{"formula": "tetragonal Pd1 Si2 Ta2", "sg": "P4/mbm", "xc": "revTPSS", "remark": "doubtful: it includes the strain energy of another functional's geometry", "ΔEf [eV per atom]": -0.58}
{"formula": "trigonal Ge1 Lu1 O6 Te1", "sg": "P312", "xc": "MACE-MPA-0 (machine-learned potential)", "ΔEf [eV per atom]": -2.07}
{"formula": "trigonal Cd1 Cl6 Cs1 Y1", "sg": "P312", "xc": "MACE-MPA-0 (machine-learned potential)", "ΔEf [eV per atom]": -2.00}
{"formula": "Ti2Co3Mg2", "sg": "R3m", "xc": "DFT-r2SCAN", "ΔEf [eV per atom]": 0.17}
{"formula": "Pd4AuCuSn2", "sg": "Pmmm", "xc": "DFT-HSE06", "ΔEf [eV per atom]": -0.48}
{"formula": "orthorhombic O3 Pd1 Sr2", "sg": "Immm", "xc": "vdW-DF-cx", "remark": "doubtful: it includes the strain energy of another functional's geometry", "ΔEf [eV per atom]": -2.25}
{"formula": "YbZn2P2", "sg": "P-3m1", "xc": "mBEEF", "ΔEf [eV per atom]": -0.82}
{"formula": "monoclinic Ba5 O6 Y1", "sg": "C2/m", "xc": "MACE-MPA-0 (machine-learned potential)", "ΔEf [eV per atom]": -2.71}